{"compound": "Cd2SeTe", "space_group": "P3m1", "system": "(11-20) surface, 4.5 Å film", "method": "revPBE", "EA [eV]": 3.33}
{"compound": "MgMn6Al2GaAs3", "space_group": "P-6m2, #187", "method": "DFT (LDA)", "total magnetic moment per atom [μB per atom]": 0.83}
{"compound": "Sc2AlGa3N6", "space_group": "C2/m, #12", "method": "DFT (LDA)", "average distance between Ga and its 6 nearest neighbours [angstrom]": 2.118}
{"compound": "monoclinic gallium sesquisulfide(010) surface", "system": "9.6 Å thick", "method": "HSE06@PBE", "calculated E_g [eV]": 2.98, "observed": "bulk Ga2S3 (Cc): band gap = 3.2 eV"}
{"compound": "dicopper oxide(111) surface", "space_group": "Pn-3m, #224", "system": "12.2 Å thick", "method": "DFT (PBE)", "remark": "doubtful: it includes the strain energy of another functional's geometry", "surface formation energy [J m⁻²]": 0.69}
{"compound": "ordered Zr0.5Ti0.5SiGe", "space_group": "P2, #3", "method": "DFT (PBEsol)", "near-Fermi-level density of states (DOS, window half-width ≈ 0.4 eV) [states/eV per atom]": 0.351}
{"compound": "BaSnPCl", "space_group": "R3m, #160", "system": "sheet, 2 monolayers", "method": "optB88-vdW", "cleaving energy [J m⁻²]": 0.41}
{"compound": "BaPbSn2F8", "space_group": "C2/m, #12", "system": "sheet, 2 monolayers", "method": "HSE06@PBE", "calculated E_g [eV]": 5.03}